When the superlattice intrinsic stacking fault on (1 1 1) with displacement vector 1/3[-1 -1 2] in L12 Al3Sc is calculated with r2SCAN, the distance from the center of the largest interstitial hole to the nearest nucleus is 2.04 angstrom. We ran harmonic transition-state theory on RPBE//rev-vdW-DF2 on the reaction Co(CH3CH(CH2)CH3)(tmeda)Cl* → Co(tmeda)Cl* + CH3CH(CH2)CH3* on Al/Co-terminated CoAl(110) (tmeda: tetramethylethylenediamine) (remark: a bond is so stretched that an adsorbate may be little more than its pieces; the barrier may be far too high, as the path may not begin at the reactant's lowest pose) and found that its log10(kf/s⁻¹) at 200 °C is 7.1, its log10(kf/s⁻¹) at 300 °C is 8.1 and its log10(kf/s⁻¹) at 400 °C is 8.8. We ran r2SCAN-D4//PBE0-D3(BJ) on the gas-phase reaction ZrCl4 + H2S → ZrCl3(SH) + HCl (remark: not checked against measurements) and found that its ΔH(298 K) of reaction is 64.7 kJ/mol. We ran transition-state theory on RPBE//r2SCAN+rVV10 on the etch step (*O)2SiF2 + CF4(g) → (*O)SiF3 + *OCF3 (CF4 breaking the Si-O back bond; once the site has reacted with 1 HF) on a-SiO₂ (4.1 OH/nm²) (1.45 nm² slab cell, reaction at the Si with starting bonds of 1.57 and 1.58 Å to F and 1.60 and 1.61 Å to O, of which the 1.61 Å one is cleaved) (remark: r2SCAN+rVV10 missed its lab check on barriers; one patch of a glass that a learned potential made; one site of one small amorphous model; the surface is metastable, as it has a lower form) and found that its log base 10 of the number of barrier crossings per second per open site from the gas at 25 °C and 1 Torr is -57.7, its log base 10 of the number of barrier crossings per second per open site from the gas at 250 °C and 1 Torr is -32.2 and its log base 10 of the number of barrier crossings per second per open site from the gas at 600 °C and 1 Torr is -18.4. When the gas-phase abstraction Ru(EtCp)2 + OH → Ru(cyclo[C(CH2CH2)CHCHCHCH])(EtCp) + H2O is calculated with r2SCAN-D4//ωB97X-D3(BJ) (remark: the same calculation in ωB97M-V missed its lab check on activation energies), the activation enthalpy at 298 K relative to the separated reactants on the doublet surface is -33.7 kJ/mol. We ran r2SCAN-D4//ωB97X-D3(BJ) on gaseous H2S2 (name: disulfane) (remark: this method's mean absolute error is over its lab check's limit) and found that its first vertical ionization energy is 9.86 eV and its EA (adiabatic) is 0.88 eV. We ran LDA + Landauer transport on the fcc-Cu(111)/CsCl-structured RuAl(110) heterointerface (stack given from the bottom upwards, 12:5 matched surface cells, coherency strain up to 1.9%, azimuthal misorientation 5° between successive crystals' close-packed rows) (remark: the same calculation in r2SCAN missed its lab check on sharp joins of pure metals; an idealized interface; its magnetic state is unsure) and found that its resistance-area product is 0.974 fΩ m², its 1 − T̄ for electrons incident from the lower Cu (T̄ = mean transmission probability) is 50.1 %, its mean electron reflection probability for incidence from the upper RuAl is 58.5 % and its G/A (Landauer) is 0.5573 ×10¹⁵ S/m². We ran r2SCAN-D4/SMD//B3LYP-D4 with no outer waters on the aqueous equilibrium [Si(OH)4] + C2H6O2 ⇌ [Si(C2H5O2)(OH)3] + H2O (ligand, in any protonation state: ethylene glycol) (remark: not checked against measurements, and ωB97M-V/SMD's mean absolute error on binding constants is 8.1 log units) and found that its base-10 logarithm of the equilibrium constant at 25 °C is -1.7. We ran PBE0-D3(BJ) on the gas-phase reaction SiH2I2 + H2O → SiH2I(OH) + HI and found that its ΔH(298 K) of reaction is -8.3 kJ/mol and its reaction entropy at a temperature of 298 K and a pressure of 1 bar is 8 J/(mol K). We ran ωB97M-V/SMD//B3LYP-D4 with no outer waters on the aqueous conversion of [In(NH2OH)(OH)(H2O)4]²⁺ (octahedral, singlet, ligand bound by 1 O on N, protonated at amine N) to [In(NH2OH)(OH)(H2O)5]²⁺ (pentagonal bipyramidal, singlet, ligand bound by 1 amine N, protonated at O on N) (balanced by liquid water; ligand, in any protonation state: hydroxylamine) (remark: not checked against measurements) and found that its standard ΔG at 25 °C is 22.6 kJ/mol. We ran RPBE + defect scattering theory on the Al_Si defect in RhSi (Pnma) (remark: not checked against measurements; only the initial slope, as a whole at.% may add far less) and found that its direction-averaged residual resistivity per atomic percent in the dilute limit is 25.7 μΩ cm per at.%. We ran HSE06 on P on Mo's site in 3R-MoS2 (R3m) (remark: this method missed its lab check) and found that its most positive thermodynamically stable charge state is 0.00 e and its lower limit of the stable charge states is -1 e.